Al4AsP3 [P-43m] by PBE (remark: doubtful: it includes the strain energy of another functional's geometry) -> excess enthalpy over a mechanical mixture of F$\bar{4}$3m AlP and F$\bar{4}$3m AlAs 6.257 meV per atom